{"compound": "CoGeNiSi(110) surface", "space_group": "Pmm2", "system": "8.9 Å thin film", "method": "PBEsol", "remark": "doubtful: the cells may differ in a second way, such as a distortion that only some of them made, so their differences needn't come from the stated change", "surface energy per unit area [J/m2]": 1.27}
{"compound": "ordered AlP0.75As0.25(11-20) surface", "space_group": "R3m", "system": "9.8 Å thin film", "method": "PBE", "surface energy per unit area [J/m2]": 0.83}
{"compound": "zirconium silicide Zr2Si", "space_group": "I4/mcm", "system": "(101) facet, 10.3 Å thin film", "method": "PET-MAD-S 1.6 (machine-learned potential)", "surface energy per unit area [J/m2]": 2.03}
{"compound": "aluminum nitride AlN", "system": "(11-20) facet, 7.8 Å thin film", "method": "PBEsol", "remark": "doubtful: it includes the strain energy of another functional's geometry", "surface energy per unit area [J/m2]": 2.38}
{"compound": "ordered W0.5Mo0.5Si2(110) surface", "space_group": "Cmme", "system": "5.9 Å thin film", "method": "rSCAN", "remark": "doubtful: it includes the strain energy of another functional's geometry", "surface energy per unit area [J/m2]": 2.43}
{"compound": "Pt2Si", "space_group": "I4/mmm", "system": "(100) surface, 3.9 Å film", "method": "SevenNet-l3i5 (machine-learned potential)", "remark": "doubtful", "surface energy per unit area [J/m2]": 1.25}
{"compound": "intermetallic Cu6Zn(11-20) surface", "space_group": "R-3m", "system": "3.8 Å thin film", "method": "PET-MAD-S 1.6 (machine-learned potential)", "surface energy per unit area [J/m2]": 1.78}
{"compound": "intermetallic Ni2Cu3(100) surface", "space_group": "C2/m", "system": "7.2 Å thin film", "method": "SevenNet-l3i5 (machine-learned potential)", "surface energy per unit area [J/m2]": 1.88}
{"compound": "wurtzite AsGa(10-10) surface", "space_group": "P63mc", "system": "6.9 Å thin film", "method": "PET-OMAD-S+D3(BJ) (machine-learned potential)", "surface energy per unit area [J/m2]": 0.84, "expt.": "AsGa (zinc-blende, F-43m): surface energy = 0.86 J/m² ((110) face)"}
{"compound": "TiAl2", "space_group": "Cmmm", "system": "(010) surface, 18.2 Å film", "method": "WC", "remark": "doubtful: it includes the strain energy of another functional's geometry", "surface energy per unit area [J/m2]": 1.73}
{"compound": "PdPt3", "space_group": "Pm-3m", "system": "(111) surface, 11.4 Å film", "method": "PBEsol", "remark": "doubtful: it includes the strain energy of another functional's geometry", "surface energy per unit area [J/m2]": 1.99}
{"compound": "SnHfO4", "space_group": "Cmmm", "system": "(100) surface, 13.5 Å film", "method": "LDA", "remark": "doubtful: it includes the strain energy of another functional's geometry", "surface energy per unit area [J/m2]": 1.23}
{"compound": "sodium molybdenum selenide NaMo3Se3", "space_group": "P63/m", "system": "(0001) facet, 6.7 Å thin film", "method": "PBE", "remark": "doubtful: it includes the strain energy of another functional's geometry", "surface energy per unit area [J/m2]": 0.92}
{"compound": "ordered W0.5Mo1.5N(010) surface", "space_group": "Imm2", "system": "6.4 Å thin film", "method": "PBE", "surface energy per unit area [J/m2]": 2.04}
{"compound": "CN2Zr3(10-10) surface", "space_group": "P-3m1", "system": "11.3 Å thin film", "method": "optB88-vdW", "remark": "doubtful: it includes the strain energy of another functional's geometry", "surface energy per unit area [J/m2]": 3.01}
{"compound": "CaHgSb", "space_group": "P-62m", "system": "(10-10) surface, 20.7 Å film", "method": "PET-OMAD-S (machine-learned potential)", "surface energy per unit area [J/m2]": 0.32}
{"compound": "Al2NP(11-20) surface", "space_group": "P3m1", "system": "5.2 Å thin film", "method": "PET-OMat-S (machine-learned potential)", "surface energy per unit area [J/m2]": 0.68}
{"compound": "Co(111) surface", "space_group": "Fm-3m", "system": "10.0 Å thin film", "method": "PET-OMat-S (machine-learned potential)", "surface energy per unit area [J/m2]": 2.07, "expt.": "Co (Fm-3m): mean surface energy = 1.95 J/m² (solid-vapour, near melting point)"}
{"compound": "intermetallic TiNbRu2(110) surface", "space_group": "Fm-3m", "system": "6.6 Å thin film", "method": "PBE", "surface energy per unit area [J/m2]": 2.17}
{"compound": "ordered Hf0.5Ti1.5N(010) surface", "space_group": "Amm2", "system": "6.9 Å thin film", "method": "PBEsol", "surface energy per unit area [J/m2]": 2.42}
{"compound": "rhombohedral Bi(11-20) surface", "system": "6.8 Å thin film", "method": "PET-OMat-S (machine-learned potential)", "surface energy per unit area [J/m2]": 0.52, "expt.": "Bi (phase not stated): mean surface energy = 0.501 J/m² (509 to 518 K)"}
{"compound": "rutile O2V(001) surface", "space_group": "P42/mnm", "system": "4.3 Å thin film", "method": "SevenNet-0 (machine-learned potential)", "surface energy per unit area [J/m2]": 1.42}
{"compound": "lithium zinc germanide Li2ZnGe", "space_group": "F-43m", "system": "(110) facet, 10.8 Å thin film", "method": "r2SCAN", "remark": "doubtful: it includes the strain energy of another functional's geometry", "surface energy per unit area [J/m2]": 0.73}
{"compound": "intermetallic Ti2Ag(001) surface", "space_group": "I4/mmm", "system": "17.9 Å thin film", "method": "LDA", "surface energy per unit area [J/m2]": 3.05}